{"compound": "the reaction RhH(CO)4* + O* → RhH(CO)3* + CO2* on Rh(111)", "method": "harmonic transition-state theory on RPBE//rev-vdW-DF2", "remark": "a bond is so stretched that an adsorbate may be little more than its pieces; the barrier may be far too high, as the path may not begin at the reactant's lowest pose; only an estimate, as no saddle converged", "log10 of the forward rate constant in site⁻¹ s⁻¹ at 200 °C and unit coverages": -1.0, "log10 of the forward rate constant in site⁻¹ s⁻¹ at 300 °C and unit coverages": 1.5, "log10 of the forward rate constant in site⁻¹ s⁻¹ at 400 °C and unit coverages": 3.2}
{"compound": "4H-SiC", "space_group": "P63mc", "system": "W dopant on a Si site (W_{Si}), 4H polytype, charge 0, spin 1, on the quasi-cubic site of Si, about C3v symmetry, nucleus: Si with 4 C at 1.87 to 1.89 Å, 3.13 Å from the atom with the most spin, mean of 6 alike", "method": "DD-PBE0 on HSE06 geometries", "remark": "the isotropic part lacks core polarization", "A_iso(²⁹Si) [MHz]": -29.2, "anisotropic HF interaction constant b for ²⁹Si (defined by A∥ = a + 2b) [MHz]": -1.63}
{"compound": "cubic NiAl", "space_group": "Pm-3m", "system": "random distribution of interstitial oxygen, N_defects/N_sites = 2.8/100", "method": "PBEsol", "remark": "not fully relaxed", "closest O···O contact [Å]": 2.49, "smallest separation between any oxygen atom and its nearest aluminum neighbour [Å]": 1.74, "smallest separation between any oxygen atom and its nearest nickel neighbour [Å]": 1.90, "closest Al···Al contact [Å]": 2.66, "smallest separation between any aluminum atom and its nearest nickel neighbour [Å]": 2.28, "closest Ni···Ni contact [Å]": 2.38}
{"compound": "hexagonal Hf", "space_group": "P63/mmc", "system": "glide on (10-10) with slip vector 1/3[-12-10]", "method": "LDA on r²SCAN geometries", "remark": "not checked against measurements", "γ_usf with in-plane atomic positions held fixed and relaxation along the plane normal [mJ/m²]": 324}
{"compound": "SnO2:As (P42/mnm, 6.25% of the Sn sublattice, [As] = 1.7×10²¹ cm⁻³)", "system": "non-SOC calculation, ordered array of neutral impurities, host at its undoped r2SCAN lattice constants", "method": "TASK on r²SCAN geometries", "remark": "the same calculation in HSE06 missed its lab check", "m_opt,∥c (undoped host, RBA, matched electron concentration) [m_0]": 0.406, "optical effective mass normal to c of the undoped host at the same electron density in the rigid-band approximation [m_0]": 0.490}
{"compound": "Pb2ZrTiO6", "space_group": "R3m", "system": "P on O's site, on the 9b site with 1 Zr + 1 Ti + 1 Pb neighbours at a mean 2.19 Å", "method": "HSE06", "remark": "the host's gap is unsure; not checked against measurements", "(−/3+) level relative to the valence band maximum [eV]": 2.34, "(−/3+) level's depth below the conduction band minimum [eV]": 1.58}
{"compound": "β-Si3N4", "space_group": "P63/m", "system": "Sb dopant on a N site (Sb_{N}), at the N site with 3 Si neighbors (average distance 1.74 Å), spin moment 0 μB in the +4 charge state and 1 μB in the +3 charge state", "method": "HISS", "remark": "it has rearranged away from the named sites; an unsure charge correction; such barriers missed their lab check, and real ones can be far lower", "classical hole capture barrier at charge +3 from the configuration coordinate diagram [eV]": 0.08, "Marcus barrier for hole capture in charge state +3 [eV]": 0.08}
{"compound": "monoclinic HfO2", "space_group": "P21/c", "system": "pair made of a C dopant on an O site and a C dopant on an O site (C_{O}–C_{O}), q = -1, S = 1/2, 4-fold and 3-fold coordinated O sites with mean Hf–O distances of 2.20 and 2.08 Å, approximate C1 symmetry", "method": "HSE06", "total carbon spin population [electrons]": 0.61, "total hafnium spin population [electrons]": 0.23, "total oxygen spin population [electrons]": 0.16}
{"compound": "bare Ru(0001)", "system": "reaction [C4H4S]* + Ru(tmm)(CO)3 → [C4H4S]Ru(tmm)(CO)2* + CO (Ru(tmm)(CO)3 = tricarbonyl(trimethylenemethane)ruthenium) at a full inhibitor layer of thiophene (bound by thiophene → C4H4S*; 2.5 per nm²), 1.57 nm² cell", "method": "r²SCAN+rVV10", "remark": "not checked against measurements; the separated products may be too high", "reaction energy between isolated reactants and isolated products [eV]": 0.49}
{"compound": "gas-phase dissociation GaH(OMe)2 → Ga(OMe)2 + H", "method": "B2GP-PLYP-D3(BJ)//ωB97X-D3(BJ)", "remark": "not checked against measurements", "bond dissociation energy at 0 K [eV]": 3.33}
{"compound": "clean (001) surface of C54-TiSi2", "system": "reaction HfCl4 → HfCl3* + Cl* at a full inhibitor layer of pyridine (bound by pyridine → C5H4N* + H*; 3.8 per nm²), less one molecule per cell,, 1.57 nm² surface unit cell, gas-phase pressure of 10 Pa", "method": "transition-state theory on rev-vdW-DF2//r²SCAN+rVV10", "remark": "not checked against measurements; a higher saddle may lie on the way; the slab has a lower form; with estimated vibrations", "Arrhenius activation energy of the surface reaction starting from the adsorbed state at 250 °C [eV]": 0.56, "log10 of the first-order rate constant for reaction of the adsorbed species, in s⁻¹, at 250 °C": 7.7, "base-10 logarithm of the reverse rate coefficient in s⁻¹ at 250 °C": 12.4, "base-10 logarithm of the per-site forward rate in s⁻¹ at 250 °C, assuming no reverse reaction": 1.2}
{"compound": "hexagonal GaN (P63mc) with Se substituting for 2.78% of the N atoms (1.2×10²¹ cm⁻³)", "system": "non-SOC calculation, ordered array of neutral impurities, host at its undoped r2SCAN lattice constants", "method": "LAK on r²SCAN geometries", "remark": "the same calculation in HSE06 missed its lab check", "Fermi level position above the VBM [eV]": 3.956, "blue shift of the absorption edge [eV]": 1.441, "electron Drude effective mass [m_0]": 0.467, "bare plasma energy [eV]": 1.90}